DFT results

Compound  Symmetry  System  Theory  Remark  Result
reaction Mo(N(CH3)2)4* + H* → Mo(N(CH3)2)3* + HN(CH3)2* on Mo(110)  -  -  harmonic transition-state theory on RPBE//rev-vdW-DF2  -  log10 of the forward rate constant in s⁻¹ at 200 °C, per site at unit coverages -1.0; log10 of the forward rate constant in s⁻¹ at 300 °C, per site at unit coverages 1.5; log10 of the forward rate constant in s⁻¹ at 400 °C, per site at unit coverages 3.2; log10 of the reverse rate constant in s⁻¹ at 300 °C, per site at unit coverages -12.9
Ge–O bond cleavage in Ge(OH)3-OGeH3 (a cluster model of GeO2) by F⁻ in aqueous solution  -  3 extra explicit H2O, [etchant] = 1 M, associative pathway  PBE0-D3(BJ)/SMD//B3LYP-D4  this method missed its lab check  relative Gibbs energy of the pre-reactive complex (25 °C, separated reactants as zero) 16.3 kJ/mol; ΔG‡(TS1) vs. separated reactants (Ge–F formation, 25 °C) 36.6 kJ/mol; G_rel of the 1st intermediate (adduct, T = 25 °C, referenced to separated reactants) 19.5 kJ/mol; ΔG(TS2, 2 H transfers) vs. separated reactants at 25 °C 69.9 kJ/mol; G(INT2, adduct) − G(separated reactants) at 25 °C 70.5 kJ/mol; G(TS3, Ge-O breaking) − ΣG(isolated reactants) at 25 °C 71.5 kJ/mol
a-InGaZnO4 cooled at a rate of 3 × 10¹² K/s  -  O atom (neighbours In at 2.08 Å (which has 5 O), Zn at 2.10 Å (5 O), In at 2.13 Å (5 O); 2.58 Å from the defect) at an O vacancy (charge +1; the missing O was bonded to 2 In, 1 Ga and 1 Zn; nearest metals Zn at 1.8 Å, In at 2.0 Å, Ga at 2.1 Å, In at 3.1 Å and Ga at 3.6 Å)  LAK on r2SCAN geometries  not checked against measurements; a learned potential made the glass; it may ionize in a larger cell; this form is never the stable one in HSE06  Fermi contact coupling A_iso of ¹⁷O -35.3 MHz; principal ¹⁷O HFCC (smallest in magnitude) -24.7 MHz; intermediate-magnitude ¹⁷O A-tensor principal component -25.1 MHz; largest-magnitude principal value of the ¹⁷O hyperfine tensor -56.0 MHz
bare m-ZrO2(-111) surface  -  ordered monolayer of the phosphonic acid C8H19O3P (R-PO(OH)2 → RPO3H* + H*, R = octyl, H* on a surface anion), 4.51 molecules per square nanometre, with 2 in the computational cell  rev-vdW-DF2  this kind of calculation missed its lab check; such changes were mostly too negative; a proton has passed between the heads, so the equation gives their average form  ΔΦ (vacuum level shift, no band bending) -1.18 eV
cobalt disilicide  Fm-3m  C1 fluorite lattice, compression ∥ [110], all other σij = 0  r2SCAN  -  transverse strain along [001] at 0.8% compressive strain 0.5 %; transverse strain along [001] at 2% compressive strain 1.2 %; transverse strain along [001] at 4% compressive strain 2.6 %
one Pt atom on free-standing monolayer h-BN with a 21.8° tilt boundary of pentagons and heptagons, with B-B bonds  -  where it lands from below  r2SCAN+rVV10  -  net Bader charge of Pt -0.94 e; Hirshfeld spin population of Pt, N↑ − N↓ 0.00 Bohr magnetons; total magnetization 0 Bohr magnetons; minimum Pt–B distance 1.97 Å
benzene adsorbed on bare β-Mo2N(001)  -  coverage 0.69 per nm², intact  vdW-DF2  the surface is metastable, as it has a lower form  length of the shortest adsorbate-to-surface C-Mo bond 2.34 Å
Si(100)-(2×1), with one H on each dimer atom  -  etch step (*Si)2(*SiH)SiF + HF(g) → (*Si)(*SiH)SiF2 + *SiH (HF breaking the Si-Si back bond; biaxially strained by +2%), 1.23 nm² cell  r2SCAN+rVV10  -  ZPE correction to the activation energy from the adsorbed state -0.12 eV; change in zero-point energy from the separated reactants to the transition state -0.05 eV; vibrational zero-point correction to ΔE_ads of the unreacted molecule 0.07 eV; ZPE correction to ΔE_rxn (product relative to separated reactants) 0.03 eV
cleavage of a bond to I in SiIN(C(CH3)(NCH3))(CH3)* forming SiN(C(CH3)(NCH3))(CH3)* and I* on CsCl-type RuSi(110) terminated by a mixed Ru/Si layer  -  -  r2SCAN+rVV10//rev-vdW-DF2  not checked against measurements  reaction energy E_rxn, non-interacting separate adsorbates 0.13 eV
hydroxylated α-Al2O3(0001) slab bearing 15.3 bridging OH per square nanometer of surface  -  band of the bend of OH bonded to two Al (the lower in wavenumber of 2 such; 2 modes per cell) at the reacting site before the step O-H* + SiH2Cl2 → O-SiH2Cl* + HCl, supercell cross-section 1.4 nm²  PBEsol  not checked against measurements; less sure, as it couples to atoms that were held  IIR per cell (E ⊥ surface) 11 km/mol
substrate-free Hf0.5Zr0.5O2 film with a thickness of 4 cation layers, cut parallel to the (011) plane of the polar Pca21 crystal  -  polar axis c, Hf and Zr in alternate planes, 1×2 cell, with 1 × (O²⁻ added on the positive face and O²⁻ taken off on the negative face) per 75 Å² cell, faces named by its polarization as cut  r2SCAN+rVV10  not checked against measurements  bulk energy of the parent phase with respect to monoclinic P21/c bulk 38.7 meV per cation
amorphous SiO2 with 4.1 OH/nm²  -  band of the rock of CH3 bonded to Si (mixed with the antisymmetric Si-C stretch of CH3 bonded to Si; the 3rd highest in wavenumber of 3 such; one mode per cell) at the reacting site before the step O-H* + O-SiMe2(NMe2)* → (O)2SiMe2* + HNMe2 (earlier: SiMe2(NMe2)2 binds at O-H and loses NMe2 as HNMe2), supercell cross-section 1.5 nm²  PBEsol  not checked against measurements; one small patch, and a learned potential made the glass  IIR per cell (E ⊥ surface) 0.3 km/mol
polar orthorhombic (Pca21) Hf0.5Zr0.5O2 with Sn on 6.25% of the cation sites  -  (001) film at +2% biaxial strain, one quasi-random Hf15Zr15Sn2O64 cell, single domain, axis 1 the long one and 3 along the polarization as counted from fluorite  r2SCAN  not checked against measurements  e33 -2.41 C/m2; e31 -4.12 C/m2; e32 -2.26 C/m2; e15 -0.74 C/m2; e24 0.38 C/m2
4H-silicon carbide  -  F–B complex (F_i–B_Si), most favourable atomic arrangement for each defect charge  DD-r2SCAN  not checked against measurements  Ω_rel at q = 0 4.0 Å³; formation energy sensitivity to equibiaxial tensile strain in the (001) plane for the defect with charge 0, ∂E_form/∂ε 160 meV/%; dE_f/dε for uniaxial stress ∥ [100] (ε > 0 in tension, q = 0, min. over orientations) 54 meV/%; dE_f/dε for uniaxial stress ∥ [100] (ε > 0 in tension, q = 0, max. over orientations) 75 meV/%
reaction Cu(iPr-amd)* → Cu* + iPr-amd* on Al-terminated θ-CuAl2(001) precovered with 21.9 Cu per nm²  -  1.83 nm² cell, iPr-amd: N,N'-diisopropylacetamidinate  harmonic transition-state theory on RPBE//rev-vdW-DF2  the surface itself rearranges; the layer rearranges into a lower form than its reference; the saddle has no imaginary mode on a rigid slab; counts from the reactant's rearranged layer; the layer is metastable; may be too fast, as any rise to the separated fragments isn't counted  log₁₀ of the forward rate constant kf (s⁻¹) at 200 °C 9.6; log₁₀ of the forward rate constant kf (s⁻¹) at 300 °C 10.1; log₁₀ of the forward rate constant kf (s⁻¹) at 400 °C 10.4
O vacancy (V_O) in an MIM stack of monoclinic ZrO2(010) with TiN(001) electrodes, 5.5 more O atoms/nm²  -  N = 9.2×10¹³ cm⁻², 2.0 Å from the electrode's outermost plane at interface 2, site with 1 Ti and 2 Zr bonds  PBEsol  one site in one model; the defect moves or rebonds away from this site; includes a wider rearrangement of the stack; not checked against measurements  formation energy with EF at the electrode Fermi level, relative to O2 molecules 2.46 eV; ΔE_scav for this O taking an inner N site of the electrode, with the N displaced towards or into the interface, negative if favorable 1.47 eV; scavenging energy for moving this site's O into an existing N vacancy in the electrode (negative = favourable) -2.05 eV; interface segregation energy of O from this site, nearer interface (negative if favourable) 0.94 eV
clean Ir(111) surface  -  Cl atom (bonded to Ta, and to Ir of the surface; one of 4 alike) of intact adsorbed TaCl5, at a coverage of 0.98/nm²  r2SCAN+rVV10  -  d(Cl–Ta) 2.56 Å; adsorbate–substrate bond distance d(Cl–Ir) 2.41 Å; height along the surface normal, measured from the adsorbate-free slab's topmost heavy atom 2.4 Å
clean Ru(0001) surface  -  reaction Hf(NMe2)4 → Hf(NMe2)3* + NMe2* (Hf(NMe2)4 = tetrakis(dimethylamido)hafnium) at a full inhibitor layer of pyridine (bound by pyridine → pyridine*; 2.5 per nm²), simulation cell cross-section 1.57 nm²  optB88-vdW//r2SCAN+rVV10  not checked against measurements; from a constrained structure, not a true saddle  ΔE‡ relative to the separated reactants 1.51 eV; energy barrier with respect to the adsorbed state 2.57 eV; shift of the transition-state energy by the inhibitor, inhibited less uninhibited surface, each at its best site 4.07 eV
*CH2CHNCH2 → *CH2CNCH2 + *H on NiSi2(111) (Si-terminated)  -  -  r2SCAN+rVV10//rev-vdW-DF2  not checked against measurements  reaction energy E_rxn, non-interacting separate adsorbates 0.57 eV
antiparallel bilayer of H-MoTe2 in AbA CbC stacking  -  stacking listed bottom to top, anions in uppercase  optB86b-vdW  not checked against measurements  valence band maximum with respect to the top-surface vacuum level -5.039 eV; E_CBM − E_vac (top side) -3.967 eV
substitutional platinum on an tungsten site in a-WN  -  sample mean, one value per site  r2SCAN  not checked against measurements; a learned potential made the glass; some hops differ from the host atom's; some hops don't start from their lowest state; sites were chosen for an easy hop of the host's atom  binding energy with an adjacent tungsten vacancy, positive when binding is favorable -0.08 eV
gas-phase ion-pair formation e⁻ + ZnEt(NiPr2) → ZnEt⁻ + NiPr2⁺ (rearranged) + e⁻  -  -  B2GP-PLYP-D3(BJ)//ωB97X-D3(BJ)  not checked against measurements  Eth (thermochemical, 0 K) 7.42 eV
amorphous Ga-Zn oxide (Ga:Zn = 1:1)  -  Ga atom (bonded to 5 O; 3.22 Å from the defect) at an O vacancy holding one H (charge +1; as H on metal; the missing O was bonded to 3 Ga; nearest metals Ga at 1.7 Å, Ga at 2.0 Å, Ga at 2.7 Å, Zn at 3.2 Å and Zn at 3.2 Å)  r2SCAN  such values missed their lab check; a learned potential made the glass  C_Q (e²qQ/h) of ⁷¹Ga -19.1 MHz; asymmetry parameter η of the electric field gradient tensor 0.64
O-site Cl dopant in a-In2O3  -  site: O, original coordination: 3 In (2.09, 2.14, 2.17 Å), Fermi level: CBM, reference states: ½Cl2 and ½O2  HSE06 (relaxed in HSE06)  a learned potential made the glass; not checked against measurements; one site in one model  defect formation energy, q = +1 0.53 eV